Computed values

Q: What does rev-vdW-DF2 give for Ge2BiGaTe5 (space group #160) (on the lattice of Ge2BiSbTe5)?
A: The near-Fermi-level density of states (DOS, window half-width ≈ 0.2 eV) is 0.312 states/eV per atom.

Q: What does r2SCAN meta-GGA give for PdNi3Ge2Si2 (space group #6)?
A: The near-Fermi-level density of states (DOS, window half-width ≈ 0.2 eV) is 0.274 states/eV per atom.

Task: estimate the r2SCAN meta-GGA result for TaWCo3Cu (space group #160) (+0.5% biaxial strain in the (0001) plane).
Answer: near-Fermi-level density of states (DOS, window half-width ≈ 0.2 eV) 1.242 states/eV per atom

Q: What does DFT (PBEsol) give for In2NAs (space group P3m1) (-1% biaxial strain in the (0001) plane)?
A: The near-Fermi-level density of states (DOS, window half-width ≈ 0.2 eV) is 0.201 states/eV per atom, the E(ε) − E(0) is 1.888 meV per atom and the average in-plane stress (σxx + σyy)/2 (tensile > 0) is -1.348 GPa.